Calculated properties

monoclinic Nb4CoRu3Al2 (space group #5) by PET-OMat-S (machine-learned potential) → ΔH_f -0.21 eV per atom
rhombohedral ordered Mg0.4Cd0.6S (space group #166), Al on the Cd site (site 2 of 2), 1 in 9 by AM05 (remark: doubtful: it includes the strain energy of another functional's geometry) → energy of substitution -0.44 eV
D03 Mn3Si, neutral Si vacancy, 32-atom cell by GGA-PBEsol (remark: doubtful: the cells may be in different spin or electronic states, so their differences needn't come from the stated change) → density of electronic states g(E) within roughly 0.4 eV on either side of the Fermi level 0.958 states/eV per atom, spin polarization P close to the Fermi level -47.19 %, total spin magnetic moment of the cell 3.443 μ_B, maximum local spin moment 2.011 μ_B
cubic RaPo (space group #225) by r²SCAN → ΔH_f -1.78 eV per atom